First-principles data

## AsSbSe2Te (R3m), conduction electrons
HSE06 + spin-orbit coupling results
Seebeck coefficient α for a doping density of 1e+18/cm³ at 600 K: -283 μV/K
Seebeck coefficient α for a doping density of 1e+19/cm³ at 600 K: -188 μV/K
Seebeck coefficient α for a doping density of 1e+20/cm³ at 600 K: -109 μV/K

## sodium cuprate(III) (C2/m), at 600 kelvin
r2SCAN results
heat-carrier mean free path (median): 9.8 nm
v_median of heat-carrying phonons: 4.0 km s⁻¹
median relaxation time of heat-carrying phonons: 2.1 ps

## Co3Ga (Fm-3m)
r2SCAN results
position of the strongest Raman peak: 225 cm-1

## AlN (R3m)
r2SCAN results
aluminum phonon band centre: 438 cm-1
nitrogen phonon band centre: 626 cm-1

## theta-aluminium oxide (C2/m), at 600 kelvin
r2SCAN results
frequency ω at which the normalized cumulative κ_L of 100 nm grains reaches 50%: 212 cm-1
frequency ω at which the normalized cumulative κ_L of 100 nm grains reaches 90%: 482 cm-1

## rhombohedral C3S, valence-band holes
HSE06 + spin-orbit coupling results
Seebeck coefficient α for a doping density of 1e+18/cm³ at 600 K: 735 μV/K
Seebeck coefficient α for a doping density of 1e+19/cm³ at 600 K: 536 μV/K
Seebeck coefficient α for a doping density of 1e+20/cm³ at 600 K: 337 μV/K
Seebeck coefficient α for a doping density of 1e+21/cm³ at 600 K: 131 μV/K

## Cl5RbSn2 (I4/mcm), valence-band holes
HSE06 + spin-orbit coupling results
Seebeck coefficient α for a doping density of 1e+18/cm³ at 600 K: 730 μV/K
Seebeck coefficient α for a doping density of 1e+19/cm³ at 600 K: 531 μV/K
Seebeck coefficient α for a doping density of 1e+20/cm³ at 600 K: 333 μV/K
Seebeck coefficient α for a doping density of 1e+21/cm³ at 600 K: 138 μV/K

## Cs2GeSe4 (C2/m)
HSE06 results
optical permittivity ε_opt: 4.14
refractive index: 2.03
birefringence δ: 0.176
below-gap reflectance: 0.116
electronic contribution to the polarizability: 30.4 Å³ per formula unit